When the (001) facet of Sc₃As₂Se [Immm] (11.5 Å thick film) is calculated with r2SCAN, the nearest-neighbor distance averaged over all atoms is 2.682 Å, the separation of the film's two opposite outermost atomic planes is 9.930 Å and the smallest interatomic separation is 2.621 Å.
We ran r2SCAN on the (110) facet of niobium ruthenium silicide NbRu₅Si₄ [P4/mmm] (4.1 Å thick film) and found that its nearest-neighbor distance averaged over all atoms is 2.483 Å, its separation of the film's two opposite outermost atomic planes is 2.430 Å and its smallest interatomic separation is 2.448 Å.
We ran r2SCAN on the (100) facet of zirconium tantalum silicide ZrTa₂Si₂ [P4/mbm] (10.3 Å thick film) and found that its nearest-neighbor distance averaged over all atoms is 2.565 Å, its separation of the film's two opposite outermost atomic planes is 8.717 Å and its smallest interatomic separation is 2.439 Å.
We ran PBEsol on the (110) surface of Li2UBr6 [C2/m] (11.3 Å film) and found that its nearest-neighbor distance averaged over all atoms is 2.640 Å, its separation of the film's two opposite outermost atomic planes is 10.02 Å and its smallest interatomic separation is 2.570 Å.